Calculated properties

r²SCAN+rVV10 run on Ti3Ni2 (space group P4/mmm, no. 123) finished: V/N = 14.0 Å^3/atom
rev-vdW-DF2 run on Y3Ag2Al7 (space group R-3m, no. 166), zirconium substituting for yttrium (20-fold site), 8.33% Zr doping finished: DOS near E_F (about ±0.4 eV) = 0.360 states/eV per atom
DFT (PBEsol) run on TiNi3Si8 (space group R-3m, no. 166) finished: DOS near E_F (about ±0.4 eV) = 0.397 states/eV per atom
hybrid DFT (HSE06) run on MgCuP (space group P63mc), (11-20) surface, 5.9 Å film (remark: doubtful: the cells may differ in a second way, such as a distortion that only some of them made, so their differences needn't come from the stated change) finished: E_surf = 0.75 J m-2
PET-MAD-S 1.6 (machine-learned potential) run on MgPd2Ag6 (space group C2/m), (001) surface, 12.0 Å film finished: E_surf = 1.18 J m-2
vdW-DF-cx run on BaAg2IrF8 (space group P2/m, no. 10), neutral lithium interstitial, 36-atom simulation cell finished: DOS near E_F (about ±0.4 eV) = 0.436 states/eV per atom, spin polarization near E_F = -29.05 %, net spin magnetic moment per cell = 1.947 μ_B, highest spin moment of any atom = 0.514 μ_B
hybrid DFT (HSE06) run on BaFeRhAs2 (space group I-4m2), (100) surface, 6.0 Å film finished: theoretical energy gap = 0.00 eV
DFT (PBEsol) run on K2SbBr5 (space group C2), (100) surface, 11.8 Å film finished: E_surf = 0.14 J m-2
r²SCAN+rVV10 run on NiTa2S6 (space group C2/m, no. 12) finished: DOS near E_F (about ±0.2 eV) = 0.124 states/eV per atom
rev-vdW-DF2 run on Ba2Pt6SiAs (space group R-3m, no. 166) (remark: doubtful: it includes the strain energy of another functional's geometry) finished: formation enthalpy = -0.64 eV atom⁻¹
SG4 run on CaMgS2 (space group Cmcm), (001) surface, 16.4 Å film finished: EA = 1.95 eV
hybrid DFT (HSE06) run on ordered In0.4Al0.6N (space group R3m, no. 160), neutral nitrogen vacancy defect (site 4 of 5), vs. pure elements, 40 atoms/cell (remark: doubtful: it includes the strain energy of another functional's geometry) finished: formation energy E_f = 4.32 eV
WC run on ZnV2O4 (space group P3m1, no. 156), neutral oxygen vacancy defect (site 5 of 12), vs. pure elements, 42 atoms/cell (remark: doubtful: it includes the strain energy of another functional's geometry) finished: formation energy E_f = 5.51 eV
DFT (LDA) run on MgZnO2 (space group P4/nmm) finished: theoretical energy gap = 1.85 eV; vs experimental value: Mg0.5Zn0.5O (alloy): band gap 4.5 eV (film)
DFT (PBEsol) run on KCuO2, (100)-oriented slab, ~9 Å thick, outermost K replaced by Na finished: EA = 4.28 eV
DFT (LDA) run on Li2InSbSe4 (space group I-4m2, no. 119) finished: theoretical energy gap = 0.00 eV
r²SCAN+D3(BJ) run on Cs2AuCdO (space group P21/m), (010) surface, 7.3 Å film finished: DOS near E_F (about ±0.2 eV) = 0.352 states/eV per atom
rVV10 run on CaTlI3 (space group P21/m), sheet, 3 layers finished: cleavage energy = 0.29 J m-2
PET-OMat-S (machine-learned potential) run on GaB2As3 (space group Cm, no. 8) finished: Hill-averaged shear modulus G_H = 73.14 GPa, Hill Young's modulus E_H = 176.0 GPa, Poisson's ratio (Hill) = 0.203, v_L (polycrystal) = 6.141 km/s, aggregate shear-wave velocity V_S = 3.747 km/s, Debye temperature from elastic constants = 481.1 K
DFT (PBEsol) run on MnGeO3 (space group Cmcm), neutral Mn vacancy, 30-atom cell (remark: not the ground state) finished: highest spin moment of any atom = 4.202 μ_B
DFT (PBEsol) run on Hf2CuGe2 (space group C2/m), (010) surface, 5.7 Å film finished: E_surf = 2.14 J m-2
DFT (r2SCAN) run on Fe5Ge3 (space group P6_3/mcm, no. 193), aluminum substituting for germanium, 1-in-12 replacement (remark: doubtful) finished: energy of substitution = -0.96 eV
MS-PBEl run on ordered Mg0.375Zn0.625S0.625Se0.375 (space group Pm, no. 6) finished: theoretical largest energy gap near the Fermi level = 2.291 eV, theoretical occupied-unoccupied gap = 2.291 eV
DFT (PBEsol) run on BaSiSe3 (space group C2/m, no. 12) finished: formation enthalpy = -1.13 eV atom⁻¹